1. α-cristobalite SiO2(101) with 4.9 single silanols per nm², band of the Si-O stretch of OH bonded to Si (one mode per cell) at the reacting site after the step O-H* + InMe3 → O-InMe2* + CH4, 1.6 nm² cell: r2SCAN+rVV10 (remark: not checked against measurements; the product may have lower forms) infrared intensity per cell for polarization perpendicular to the surface 54 km/mol
2. β-Si3N4(0001) with 6.0 NH2/nm² and 6.0 NH/nm², band of the Si-N stretch of NH2 bonded to Ru and Si (one mode per cell) at the reacting site after the step Ru(chd)(CO)3 → Ru(chd)(CO)2* + CO (chd = 1,3-cyclohexadiene), in-plane cell area of 1.5 nm²: rev-vdW-DF2 (remark: not checked against measurements; the product may have lower forms) infrared intensity per cell for polarization perpendicular to the surface 42 km/mol